- layer of (100)-oriented o-Hf<sub>0.5</sub>Zr<sub>0.5</sub>O<sub>2</sub> with an amorphous SiO<sub>2</sub> underlayer, O vacancy with added 2 H (charge 0; 0.9 Å into the orthorhombic Hf0.5Zr0.5O2 from the interface; nearest its centre are H at 0.8 Å, H at 0.9 Å and Zr at 1.7 Å) in a stack: PBEsol on HSE06 geometries (remark: atoms' shifts narrowly missed their lab check; one small model of the interface; the alloy is an ordered stand-in) initial-state Zr 3d BE with the defect minus that without it, for one atom 1.7 Å from the defect center 0.10 eV, initial-state Hf 4f BE with the defect minus that without it, for one atom 2.4 Å from the defect center 0.20 eV, initial-state O 1s BE with the defect minus that without it, for one atom 2.5 Å from the defect center 0.16 eV, initial-state O 1s BE with the defect minus that without it, for one atom 2.6 Å from the defect center 0.05 eV, defect-induced O 1s BE shift without final-state effects (mean of 2 atoms 2.8 Å from the defect center) -0.05 eV, initial-state Hf 4f BE with the defect minus that without it, for one atom 2.9 Å from the defect center -0.22 eV
- bare AlN(10-10) surface, I atom (bonded to Si, and to Al of the surface) of intact adsorbed SiH2I2, at a coverage of 1.08/nm²: PBEsol ΔSCF on r²SCAN+rVV10 geometries (remark: its lab check passed, but had no case like this; at best metastable, as a reacted form is lower) BE(I 3d5/2) relative to E<sub>vac</sub> of the surface prior to adsorption (single-line experimental calibration) 624.93 eV
- trigonal Pt<sub>2</sub>Al<sub>3</sub> (P-3m1), freestanding 2.08-nm-thick (0001)-oriented thin film, [1-100] transport at 300 K, 20 atomic layers, two Al-terminated surfaces with an as-cut outer Al–Pt interlayer distance of 0.97 Å: DFT (r2SCAN) (remark: not checked against measurements) ballistic conductance per unit width for a Fermi level shift of -0.2 eV 13.6 G₀/nm, ballistic conductance per unit width for a Fermi level shift of -0.1 eV 13.0 G₀/nm, ballistic conductance per unit width for a Fermi level shift of +0.1 eV 11.7 G₀/nm, ballistic conductance per unit width for a Fermi level shift of +0.2 eV 10.9 G₀/nm
- bare Co(0001), reaction WF6 → WF5* + F* (dissociative adsorption), 0.84 nm² cell: rev-vdW-DF2//r²SCAN+rVV10 (remark: r2SCAN+rVV10 missed its lab check on barriers; a higher saddle may lie on the way; the saddle covers only a later part of the step) energy barrier measured from the start of the path 0.03 eV, E<sub>TS</sub> − E(separated reactants) -0.14 eV, max(E<sub>j</sub> − E<sub>i</sub>) over all states i and later states j of the reaction path 0.03 eV
- bare TiN(100) surface, surface Ti atom (bonded to 5 N, and to O of the adsorbate; level with the adsorbate-free surface's top heavy atom; one of 2 alike) beside reacted BuPO3H2 (split into C4H10O3P (on Ti) and H (on Ti)), at a coverage of 0.56/nm²: RPBE ΔSCF on r²SCAN+rVV10 geometries (remark: its lab check passed, but had no case like this; its calibration, in a metal, may not carry over; other products may be lower) E<sub>B</sub>(Ti 2p3/2) (E<sub>F</sub> = 0, calibrated to one experimental line) 455.22 eV
- amorphous oxide of In and Zn in the atomic ratio 1:5, O atom (bonded to 2 In and 2 Zn; 3.00 Å from the defect) at an O vacancy holding two H (charge 0; as two H on metals; the missing O was bonded to 2 In and 2 Zn; nearest metals Zn at 1.9 Å, In at 2.2 Å, In at 2.5 Å, Zn at 2.7 Å and Zn at 3.6 Å): DFT (r2SCAN) (remark: such values missed their lab check; a learned potential made the glass) NQCC C_Q for ¹⁷O 2.64 MHz, electric field gradient asymmetry parameter 0.16
- diamond-cubic germanium (Fd-3m), Sb substitutional complexed with a Si substitutional, at the measured lattice, charge +1, C3v symmetry, local vibrational mode: the highest of 2, 2-fold degenerate: DFT (r2SCAN) Δω<sub>harm</sub> (²⁸Si→³⁰Si at defect Si) -10.4 cm⁻¹
- hydrogenated amorphous SiC with 42 atomic percent hydrogen (simulated as Si<sub>40</sub>C<sub>44</sub>H<sub>60</sub>), reaction Si-C + HCl → Si-Cl + H-C of one molecule with one Si-C bond, minimum over the sampled bonds of this type: PBE0-D3(BJ) on r²SCAN+rVV10 geometries (remark: barely checked against measurements; the glass is a bond-switching model; probably about 0.2 eV too low, to judge by coupled cluster on molecules; the molecule may have easier ways to react) barrier height ΔE‡ relative to the infinitely separated molecule and glass 0.46 eV
- quartz (silica) (P3<sub>2</sub>21), Ga atom occupying a Si lattice site complexed with a Ge atom occupying a Si lattice site, charge 0, spin 1/2, about C1 symmetry, nucleus: O with 1 Si at 1.62 Å and 1 Ge at 1.71 Å, 2.8 Å from the atom with the most spin: r²SCAN on HSE06 geometries (remark: HSE06, which gave the structure, may spread the hole too far; in a test radical the isotropic part was over 25% off the all-electron value) ¹⁷O A<sub>iso</sub> -1.10 MHz, anisotropic ¹⁷O hyperfine coupling constant b (A∥ = a + 2b) -8.07 MHz
- LiF(100), ligand transfer F* + BCl3 → Cl* + BFCl2, which hands Cl to a top Li atom (originally bonded to 5 F), 1.18 nm² cell: transition-state theory on HSE06-D3(BJ)//r²SCAN+rVV10 (remark: r2SCAN+rVV10 missed its lab check on barriers; a lower path may exist; the saddle may be that of another motion) log10 k<sub>ads</sub>→TS (s⁻¹) at 150 °C, adsorbed state as reactant 6.2, log10 k<sub>ads</sub>→TS (s⁻¹) at 250 °C, adsorbed state as reactant 7.4, log10 k<sub>ads</sub>→TS (s⁻¹) at 350 °C, adsorbed state as reactant 8.3
- 4H-silicon carbide (P6<sub>3</sub>mc), Ca atom occupying a Si lattice site, 4H polytype, charge +1, spin 3/2, on the quasi-cubic site of Si, about Cs symmetry, nucleus: C with 4 Si at 1.87 to 1.90 Å, 2.79 Å from the atom with the most spin, mean of 3 alike: hybrid DFT (HSE06) (remark: a state with opposed spins is lower; the ground state is unsure) isotropic HFCC for ¹³C 5.34 MHz, dipolar part of the ¹³C hyperfine interaction, (A∥ − A<sub>iso</sub>)/2 1.97 MHz, local spin population from Voronoi analysis 0.052 electrons, spin-up minus spin-down s occupation in the atom's PAW sphere 0.003 electrons, p contribution to the site's PAW-sphere spin magnetisation 0.031 electrons
- wurtzite AlN with 6.25% Ca on the cation sublattice compensated by V_N on 2.08% of N sites, 0 GPa, one Al<sub>45</sub>Ca<sub>3</sub>N<sub>47</sub> quasirandom supercell, lowest of the unconstrained ferroelectric switching paths found, 48 formula units: DFT-LDA (remark: not checked against measurements) energy barrier for polarization reversal 75.5 meV per formula unit
- reaction Ru(CH2CHCHCH2)(PhEt)* → Ru(CH2CHCHCH2)* + PhEt* on Ru(0001) precovered with 7.5 O per nm², 1.59 nm² cell, PhEt: ethylbenzene: rev-vdW-DF2 (remark: this method missed its lab check on clean surfaces' barriers; an adsorbate's ring lies on the surface, and has nearly left its metal; an adsorbed state may be short-lived; the saddle is mainly another motion than the bond's breaking) activation energy from the adsorbed reactant 0.06 eV
- CO<sub>2</sub>* → CO* + O* on Si-terminated tetragonal MoSi<sub>2</sub>(112) with 7.3 O/nm² preadsorbed, 1.24 nm² of surface per periodic cell: harmonic transition-state theory on rev-vdW-DF2 (remark: this method missed its lab check on clean surfaces' barriers; the surface itself rearranges; the layer rearranges into a lower form than its reference; the layer has a lower arrangement that the search missed; counts from the reactant's rearranged layer; the top may be too high, as its layer is in a higher form than the reactant's; may include a further rebuilding of the surface; only an estimate, as no saddle converged) base-10 logarithm of the forward reaction rate constant in s⁻¹ at 200 °C 1.8, base-10 logarithm of the forward reaction rate constant in s⁻¹ at 300 °C 3.7
- non-crystalline In–Ga–Zn oxide with [In]:[Ga]:[Zn] = 2:3:1, Ga atom (bonded to 4 O at 1.84 to 1.90 Å) (the higher in coupling of 2 such), pristine structure from quench run 6: DFT (r2SCAN) (remark: such values missed their lab check; a learned potential made the glass) C_Q (e²qQ/h) of ⁷¹Ga 14.0 MHz, electric field gradient asymmetry parameter 0.42
- AlH(iPr-amd) adsorbed on Al-terminated Ni2Al3(10-11), iPr-amd: N,N'-diisopropylacetamidinate: rev-vdW-DF2 (remark: this method missed its lab check) E<sub>form</sub> using solid Al and CH<sub>4</sub>, NH<sub>3</sub> and H<sub>2</sub> gases as references 4.01 eV
- reaction CN* → C* + N* on Al/Cu-terminated θ-CuAl2(101): rev-vdW-DF2 (remark: this method missed its lab check; the saddle has no imaginary mode on a rigid slab; the surface itself rearranges) activation energy from the adsorbed reactant 1.48 eV
- zircon-type hafnium silicate, Co atom occupying a Hf lattice site, lowest-energy configuration for each charge state: hybrid DFT (HSE06) (remark: the supercell may bias an open shell's anisotropy; not checked against measurements) min eig(P<sub>ij</sub>), elastic dipole tensor, q = -2, E<sub>F</sub> − E<sub>VBM</sub> = 0 (positive for expansion) 2.7 eV, middle of the three eigenvalues of the elastic dipole P, charge state q = -2, Fermi level pinned at the VBM, P > 0 for expansion 3.8 eV, elastic dipole tensor, max. principal value (q = -2, E<sub>F</sub> at VBM, > 0 for expansion) 10.2 eV
- bare tetragonal SrTiO3(001), SrO-ended, ordered monolayer of the alcohol C4H10O (R-OH → RO* + H*, R = butyl, H* on a surface anion), 3.3 molecules per nm², 1 per cell: r²SCAN+rVV10 on rev-vdW-DF2 geometries (remark: not checked against measurements) ΔE<sub>rxn</sub> per molecule (vs uncoated surface + gas, negative if favourable) -1.74 eV
- gas-phase reaction Al(CH3CH(CH3)O)(CH3)2 + Si(OH)3(Si(OH)3) → Al(CH3CH(CH3)O)(Si(OH)3)(CH3) + Si(OH)3(CH3), second reactant: a molecular model of an oxygen vacancy, which is an Si-Si bond; surface modeled: silica: ωB97X-D3(BJ) internuclear separation of the reacting Al–C bond in the first reactant 1.95 Å, Mayer bond order of the reacting Al-C bond in the first reactant 1.08, net charge on the Al atom in reactant 1 by Hirshfeld partitioning 0.61 e, length of the reacting Si–Si bond in the second reactant 2.32 Å, Mayer bond order of the reactive silicon–silicon bond in reactant 2 0.88, partial atomic charge (Hirshfeld) on the reacting silicon of the second reactant 0.42 e
- reaction MoH2Cp2* + H* → MoH2(Cp)* + CpH* on Mo(110): harmonic transition-state theory on optB88-vdW//rev-vdW-DF2 (remark: the same calculation in rev-vdW-DF2 missed its lab check on barriers; an adsorbate's ring lies on the surface, and has nearly left its metal; the saddle is only one stage's, and another may be higher; the barrier may be far too high, as the path may not begin at the reactant's lowest pose; DFT didn't follow the whole path) log10 of the forward rate coefficient in s⁻¹ per surface site at 200 °C, for unit coverages of the reactants 1.1, log10 of the forward rate coefficient in s⁻¹ per surface site at 300 °C, for unit coverages of the reactants 3.2, log10 of the forward rate coefficient in s⁻¹ per surface site at 400 °C, for unit coverages of the reactants 4.7
- non-crystalline In–Ga–Zn oxide with [In]:[Ga]:[Zn] = 3:2:1, O atom (bonded to 4 In; 2.76 Å from the defect) at an O vacancy with one H 6.8 Å away (charge +1; as H on metal; the missing O was bonded to 2 In, 1 Ga and 1 Zn; the metals nearest to the vacant site are Zn at 1.9 Å, In at 1.9 Å, Ga at 2.3 Å, In at 2.5 Å and In at 3.4 Å): HSE06 on r²SCAN geometries (remark: such values missed their lab check; a learned potential made the glass; includes a lasting rearrangement of the glass) NQCC C_Q for ¹⁷O 2.43 MHz
- copper at the coincidence interface joining Rh(111) to a graphene bilayer, 0.81 nm² per solute atom, 13:16 coincidence of surface unit cells, 13.9° in-plane rotation, strain in graphene of -1.6% and -1.6%: rev-vdW-DF2 (remark: the same calculation in r2SCAN missed its lab check; an idealized interface, with no sites tried inside the graphene) Δ(2γ_int) per solute atom in the Rice-Wang model, solute on the Rh fracture surface (negative = embrittling) 0.00 eV
- tetragonal NbAl<sub>3</sub> (niobium trialuminide) (I4/mmm), D0₂₂ structure, uniaxial strain normal to (110), lateral dimensions fixed: RPBE (remark: not checked against measurements) ideal strength under uniaxial strain (first maximum of the true stress) 24.4 GPa, engineering tensile strain at peak stress 21 %